Calculated properties

[r2SCAN+rVV10] a free-standing (-101) film of 8 cation layers cut from monoclinic (P21/c) HfO2, with 3 H2O taken up on each face per 35 Å² cell (remark: not checked against measurements; sensitive to the arrangement of H): expansion (+) or contraction (−) of the 1–2 cation layer spacing relative to bulk (numbering starts at the face with the higher vacuum level) = 1.3 %, expansion (+) or contraction (−) of the 2–3 cation layer spacing relative to bulk (numbering starts at the face with the higher vacuum level) = 0.9 %, expansion (+) or contraction (−) of the 3–4 cation layer spacing relative to bulk (numbering starts at the face with the higher vacuum level) = 0.1 %, expansion (+) or contraction (−) of the 4–5 cation layer spacing relative to bulk (numbering starts at the face with the higher vacuum level) = 0.6 %, expansion (+) or contraction (−) of the 5–6 cation layer spacing relative to bulk (numbering starts at the face with the higher vacuum level) = 0.2 %, expansion (+) or contraction (−) of the 6–7 cation layer spacing relative to bulk (numbering starts at the face with the higher vacuum level) = 1.0 %
[r2SCAN+rVV10] substrate-free ZrO₂ film with a thickness of 12 cation layers, cut parallel to the (001) plane of the polar Pca21 crystal, c-axis polarization, per 27 Å² cell: 1 extra F⁻ on the positive side, 1 F in place of O on the negative side (remark: not checked against measurements): relative change in interlayer spacing from the bulk value for cation layers 1 and 2 (layer 1 at the positive face of the polarisation) = -5.3 %, relative change in interlayer spacing from the bulk value for cation layers 2 and 3 (layer 1 at the positive face of the polarisation) = -0.8 %, relative change in interlayer spacing from the bulk value for cation layers 3 and 4 (layer 1 at the positive face of the polarisation) = -0.5 %, relative change in interlayer spacing from the bulk value for cation layers 4 and 5 (layer 1 at the positive face of the polarisation) = -0.1 %, relative change in interlayer spacing from the bulk value for cation layers 5 and 6 (layer 1 at the positive face of the polarisation) = -0.1 %, relative change in interlayer spacing from the bulk value for cation layers 6 and 7 (layer 1 at the positive face of the polarisation) = 0.0 %
[r2SCAN+rVV10] a free-standing (001) film of 6 cation layers cut from tetragonal (P42/nmc) Hf0.5Zr0.5O2, indexed on a 3.6 × 3.6 × 5.2 Å cell, Hf and Zr in alternate planes, with 2 × (O added as a peroxide) on each face per 26 Å² cell (remark: not checked against measurements): surface relaxation of the metal-layer spacing d_1,2 compared with the bulk crystal (first layer outermost, mean of both surfaces) = 0.7 %, surface relaxation of the metal-layer spacing d_2,3 compared with the bulk crystal (first layer outermost, mean of both surfaces) = 0.3 %, surface relaxation of the metal-layer spacing d_3,4 compared with the bulk crystal (first layer outermost, mean of both surfaces) = 0.3 %